Computed values

Crystal	Space group	System	Functional	Remark	Result
tetragonal ordered CdSn0.5Ge0.5P2	I-4	-	HSE06 hybrid DFT	-	theoretical energy band gap 1.41 eV
Nb2WTiSi4	Pmm2	-	MACE-MPA-0 (machine-learned potential)	doubtful: it relaxed to a cell whose proportions differ from the given one's by over 8%	volume 15.4 Å^3/atom
monoclinic In4Al2NAs5	Pm	-	r2SCAN meta-GGA	-	mean nearest-neighbour (NN) distance of arsenic for a coordination number of 4 2.556 Å
rhombohedral Cs3PS3	R3m	-0.75% uniaxial strain along [1-100]	DFT-LDA	-	ΔE vs. the undeformed cell 0.158 meV atom⁻¹; uniaxial stress (+ tensile, − compressive) -0.175 GPa
rhombohedral calcium bismuth sulfide (CaBi2S4)	R-3m	-	DFT-LDA	-	mh* (harmonic average over directions) 0.374 m_0; isotropic shear modulus μ (Hill approximation) 30.43 GPa; Young's modulus E in the Hill approximation 75.51 GPa; elastic constant C11 107.7 GPa; elastic constant C12 31.49 GPa
rhombohedral Al2NP	R3m	-1.5% biaxial strain in the (0001) plane	DFT (PBEsol)	-	ΔE vs. the undeformed cell 4.074 meV atom⁻¹; average of the two in-plane principal stresses (tension taken as positive) -3.209 GPa
Au2AlGaSSe3	P1	-	DD-RSH-CAM	-	theoretical energy band gap 2.29 eV
trigonal cesium cadmium thallium chloride (CsCdTlCl6)	P312	-	DFT (PBEsol)	-	volume 33.9 Å^3/atom
monoclinic AsPS3	Pc	-	PET-OMAD-S+D3(BJ) (machine-learned potential)	doubtful: it relaxed to a cell whose proportions differ from the given one's by over 8%	formation energy from the elements -0.25 eV/atom
cubic intermetallic ZrAuGa	F-43m	-	PET-OMAD-S (machine-learned potential)	-	volume 20.1 Å^3/atom
SnGe	F-43m	+4.5% biaxial strain in the (001) plane	DFT (PBEsol)	doubtful	intrinsic resistivity at 300 K 19.3 μΩ cm
La2Zr2O5Te2	I4/mmm	-	r2SCAN meta-GGA	-	mh* (harmonic average over directions) 0.523 m_0
trigonal InAl2NAs2	P3m1	-	PET-OMat-S (machine-learned potential)	-	volume 20.7 Å^3/atom
cubic intermetallic MnRuCoAl	F-43m	-	DFT (PBEsol)	-	volume 12.1 Å^3/atom
tetragonal ZrGeSb	P4/nmm	-	SevenNet-l3i5 (machine-learned potential)	-	volume 21.5 Å^3/atom
NbAl2	Pmmn	-	HSE06 hybrid DFT	-	volume 16.9 Å^3/atom
hexagonal ordered Si0.5Sn0.5	P63mc	-	DFT (PBEsol)	-	volume 26.9 Å^3/atom
orthorhombic AlGa2NAs2	Imm2	+2.25% uniaxial strain along [100]	r²SCAN+D3(BJ)-ATM	-	volume 18.0 Å^3/atom
tetragonal La3O4I	P4/mmm	-	PET-MAD-S 1.6 (machine-learned potential)	-	isotropic shear modulus μ (Hill approximation) 35.32 GPa; Young's modulus E in the Hill approximation 89.71 GPa; elastic constant C11 133.3 GPa; elastic constant C12 50.67 GPa; elastic constant C13 29.25 GPa; elastic constant C33 107.7 GPa
rhombohedral Cu4SiP	R-3m	-	TM	doubtful: the cell isn't fully relaxed	volume 13.3 Å^3/atom
Ga7P3As2Sb2	R3m	+3.6% shear strain between [11-20] and [0001]	r2SCAN meta-GGA	-	ΔE vs. the undeformed cell 3.736 meV atom⁻¹; σ_shear 1.428 GPa
trigonal Co4S3OCl4	P3m1	-	BEEF-vdW	doubtful	mh* (harmonic average over directions) 3.806 m_0
tetragonal lanthanum zinc silicide (La3Zn2Si)	P4/mmm	-	HSE03	-	theoretical energy band gap 0.00 eV
cubic magnesium nickel sulfide (MgNi3S4)	P-43m	-	DFT (PBEsol)	-	DOS near EF (about ±0.2 eV) 0.810 states/eV per atom